Computed values

rev-vdW-DF2 gives the reaction Hf(N(CH3)2)(NH)* → Hf(N(CH3)2)* + NH* on Hf/N-terminated HfN(100) (remark: the program warned about an electronic state) a Hf-N distance in the transition state (breaking bond) of 3.11 Å, a magnitude of the transition state's imaginary frequency (rigid slab) of 179 cm-1, a net Bader charge on the adsorbate in the transition state of -0.98 e and a zero-point correction to the forward barrier of -0.02 eV. rev-vdW-DF2 gives the reaction Hf(N(CH3)2)(Cp)* → Hf(Cp)* + N(CH3)2* on Si-terminated HfSi(210) (axes b < c < a) a Hf-N distance in the transition state (breaking bond) of 3.34 Å, a magnitude of the transition state's imaginary frequency (rigid slab) of 75 cm-1, a net Bader charge on the adsorbate in the transition state of 0.06 e and a zero-point correction to the forward barrier of -0.04 eV.